{"compound": "Sr2IrO5", "space_group": "Pnma, No. 62", "method": "r2SCAN", "formation energy per atom [eV per atom]": -2.06}
{"compound": "Hf3NbC4", "space_group": "Pm-3m, No. 221", "method": "r2SCAN", "formation energy per atom [eV per atom]": -0.98}
{"compound": "La5Te4I", "space_group": "R-3m, No. 166", "method": "r²SCAN+rVV10", "formation energy per atom [eV per atom]": -1.70}
{"compound": "Sc3AsTe3", "space_group": "P21/m, No. 11", "method": "r2SCAN", "formation energy per atom [eV per atom]": -1.43}
{"compound": "CsZn4P3", "space_group": "P4/mmm, No. 123", "method": "r²SCAN+rVV10", "formation energy per atom [eV per atom]": -0.42}
{"compound": "BeCdGe2P4", "space_group": "I-4, No. 82", "method": "r2SCAN", "formation energy per atom [eV per atom]": -0.21}
{"compound": "Sc2NiSi", "space_group": "P21/m, No. 11", "method": "r²SCAN+rVV10", "formation energy per atom [eV per atom]": -0.71}
{"compound": "AlTiN2", "space_group": "P4/mmm, No. 123", "method": "r2SCAN", "formation energy per atom [eV per atom]": -1.52}
{"compound": "TbZrB4", "space_group": "P6/mmm, No. 191", "method": "r2SCAN", "formation energy per atom [eV per atom]": -0.85}
{"compound": "CaCrP2O7", "space_group": "P-1, No. 2", "method": "r²SCAN+U", "formation energy per atom [eV per atom]": -2.72}
{"compound": "Zr3Cd2O", "space_group": "P4132, No. 213", "method": "r²SCAN+rVV10", "formation energy per atom [eV per atom]": -1.07}
{"compound": "orthorhombic MnCoSi", "space_group": "Pnma", "method": "r2SCAN", "formation energy per atom [eV per atom]": -0.46}
{"compound": "C5A3 (Ca5Al6O14)", "method": "r2SCAN", "formation energy per atom [eV per atom]": -3.31}
{"compound": "NiAs-type BaO", "space_group": "P63/mmc, No. 194", "method": "r2SCAN", "formation energy per atom [eV per atom]": -2.74, "expt.": "BaO (Fm-3m): formation enthalpy -133.4 kcal/mol (heat of oxidation per mole of metal)"}
{"compound": "Mg7Ga4", "space_group": "P-6m2, No. 187", "method": "r2SCAN", "formation energy per atom [eV per atom]": -0.14}
{"compound": "Ho2Sn2O7", "space_group": "Fd-3m, No. 227", "method": "r2SCAN", "formation energy per atom [eV per atom]": -2.87}
{"compound": "RbLiCrO4", "space_group": "P31c, No. 159", "method": "r2SCAN", "formation energy per atom [eV per atom]": -2.16}
{"compound": "Zn3Sn2O7", "space_group": "Cmc21, No. 36", "method": "HSE06", "formation energy per atom [eV per atom]": -1.55}
{"compound": "ZrAsS", "space_group": "Immm, No. 71", "method": "r²SCAN+rVV10", "formation energy per atom [eV per atom]": -1.45}
{"compound": "CuS2", "space_group": "Pa-3", "method": "r2SCAN", "formation energy per atom [eV per atom]": -0.18}
{"compound": "Sc2MoO6", "space_group": "P42/mnm, No. 136", "method": "r²SCANh", "formation energy per atom [eV per atom]": -3.06}
{"compound": "Ge2Te3", "space_group": "P-3m1, No. 164", "method": "optB86b-vdW", "formation energy per atom [eV per atom]": -0.04}
{"compound": "Sc4SiTe3", "space_group": "P2/c, No. 13", "method": "r2SCAN", "formation energy per atom [eV per atom]": -1.24}
{"compound": "La4S3", "space_group": "I-43d, No. 220", "method": "r2SCAN", "formation energy per atom [eV per atom]": -1.90}